Calculated properties

r2SCAN gives tetragonal perovskite PbTiO3 (under uniaxial strain of +3.6% in the [001] direction) (remark: doubtful: it relaxed to a cell whose proportions differ from the given one's by over 8%) a strain-induced change in total energy of 0.415 meV atom⁻¹ and a longitudinal stress in uniaxial tension (+) or compression (−) of 0.539 GPa.
SevenNet-0 (machine-learned potential) gives BaSrPb2O6 (Cmmm) a minimum optical phonon frequency ω_min at the Γ point (imaginary modes negative) of -74.32 1/cm.